effective-mass theory with HSE06 parameters and dopant level predicts that GaP:Be (N_Be = 1×10¹⁵ cm⁻³, ε = +0.45%) (remark: the next with an even envelope) has a separation from the next energy level of 26.0 meV. effective-mass theory with HSE06 parameters and dopant level predicts that GaP containing 1×10¹³ Mg atoms/cm³ and strained by +0.39% (remark: the next with an even envelope) has a separation from the next energy level of 22.4 meV. VASP (r2SCAN) predicts that +0.6%-strained Si containing 5×10¹⁶ Ga atoms/cm³ (remark: the next with an even envelope) has a separation from the next energy level of 30.4 meV. VASP (r2SCAN) gives InP containing 1×10¹³ Ge atoms/cm³ and strained by +0.6% (remark: the next with an even envelope) a separation from the next energy level of 29.6 meV.